Calculations on As(Se) in Cu2HgGeS3Se (Cm) (substituted fraction x = 1/4) with DFT (LDA) (remark: doubtful: it includes the strain energy of another functional's geometry) yield a substitution energy of 0.92 eV. With SOGGA, we obtain for Zn(Ga) in AgGa2AsSe2 (I-4m2) (substituted fraction x = 1/10) (remark: doubtful: it includes the strain energy of another functional's geometry) a substitution energy of 0.41 eV.